{"compound": "isolated Al adatom on strained Cu(100) (in-plane ε_xx = ε_yy = −3%)", "method": "transition-state theory on RPBE with r²SCAN+rVV10's prefactor", "remark": "not checked against measurements", "rate per path of hopping in the easiest direction (25 °C) [s⁻¹]": 97000, "rate per path of hopping in the easiest direction (100 °C) [s⁻¹]": 3.6e+06, "rate per path of hopping in the easiest direction (250 °C) [s⁻¹]": 2.2e+08, "rate per path of hopping in the easiest direction (400 °C) [s⁻¹]": 2.2e+09}